Simulation summary

Task: estimate the DFT-r2SCAN result for the 197Au Mössbauer spectrum of AuIn (P63/mmc).
Answer: Au quadrupole splitting -2.20 mm/s, EFG tensor eigenvalue Vzz for Au -20.7 ×10²¹ V/m² and electric field gradient asymmetry η at the gold nucleus 0.00

Task: estimate the r²SCAN+rVV10 result for the 197Au Mössbauer spectrum of Na2AuSb (Cmcm).
Answer: Au quadrupole splitting -4.52 mm/s, EFG tensor eigenvalue Vzz for Au -40.5 ×10²¹ V/m² and electric field gradient asymmetry η at the gold nucleus 0.57

Task: estimate the DFT-r2SCAN result for the 193Ir Mössbauer spectrum of BaIr2Sn2 (I4/mmm).
Answer: Ir quadrupole splitting -0.64 mm/s, EFG tensor eigenvalue Vzz for Ir -4.14 ×10²¹ V/m² and electric field gradient asymmetry η at the iridium nucleus 0.00

Q: What does DFT-r2SCAN give for the 197Au Mössbauer spectrum of Rh2IrAu (P4/mmm)?
A: The Au quadrupole splitting is 0.61 mm/s, the EFG tensor eigenvalue Vzz for Au is 5.77 ×10²¹ V/m² and the electric field gradient asymmetry η at the gold nucleus is 0.00.